Computed values

Crystal & Symmetry & System & Theory & Result \\
\hline
zincite (zinc(II) oxide) & - & substitutional Ta impurity at the Zn site, charge state +3 & GGA-PBEsol & distance from Ta to O (the 4 nearest O) 1.88 Å; stretching force constant between Ta and O (the 4 nearest O) 24.1 eV/Å² \\
β-Ga2O3 & C2/m & Ta on Ga's site, octahedral Ga site, charge +2 & HSE06 hybrid DFT & distance from Ta to O (the 2 nearest O) 1.92 Å; stretching force constant between Ta and O (the 2 nearest O) 15.3 eV/Å²; distance from Ta to O (the 3rd nearest O) 1.96 Å; stretching force constant between Ta and O (the 3rd nearest O) 11.1 eV/Å²; distance from Ta to O (the 4th nearest O) 2.01 Å; stretching force constant between Ta and O (the 4th nearest O) 8.0 eV/Å² \\
cassiterite (stannic oxide) & - & substitutional Ta impurity at the Sn site, charge state +1 & GGA-PBEsol & distance from Ta to O (the 4 nearest O) 1.99 Å; stretching force constant between Ta and O (the 4 nearest O) 7.5 eV/Å²; distance from Ta to O (the 5th to 6th nearest O) 2.01 Å; stretching force constant between Ta and O (the 5th to 6th nearest O) 5.9 eV/Å² \\